wurtzite magnesium selenide / HSE06 / calculated direct gap Eg,dir 3.640 eV / hole eff. mass (directional harmonic avg.) 0.591 m_0 [experiment: MgSe (zinc blende, F-43m): band gap 4.05 eV (300 K)]